amorphous SiO2 with 4.1 OH per nm², reaction WF6 → WF5* + F* at a full inhibitor layer of acetic acid (bound by AcOH + OH* → C2H3O2* + H2O; 3.4 per nm²), less one molecule per cell,, 1.45 nm² cell by optB88-vdW//r2SCAN+rVV10 (remark: not checked against measurements; one patch of a glass that a learned potential made; the slab has a lower form) => ETS − E(separated reactants) 0.87 eV, surface reaction barrier starting from the adsorbed state 1.39 eV, shift of the transition-state energy by the inhibitor, inhibited less uninhibited surface, each at its best site 0.48 eV, reaction energy to the adsorbed products, relative to the separated reactants -0.16 eV